Simulation summary

With r²SCAN, we obtain for neptunium-237 Mössbauer spectra of TcNpBaO6 (P312) an isomer shift against NpAl2 (Np) of -55 mm/s.